Simulation summary

With GGA-PBEsol, we obtain for diffusion of the interstitial H along the coincidence interface of RuAl(110) with Ti-terminated TiN(111) (lattices matched 13:21 by surface cells, in-plane rotation 11.3°, TiN lattice strained to fit by 1.7% and -1.2%) (remark: the same calculation in r2SCAN missed its lab check; an idealized interface) a defect segregation energy with respect to bulk RuAl (negative = bound) of -0.65 eV.
With r2SCAN meta-GGA, we obtain for diffusion of the pair of substitutional Mn and a vacancy on Ru sites along the Σ3 (112)[1-10] symmetric tilt grain boundary in CsCl-type RuAl (remark: not checked against measurements) a defect segregation energy with respect to bulk RuAl (negative = bound) of -0.41 eV.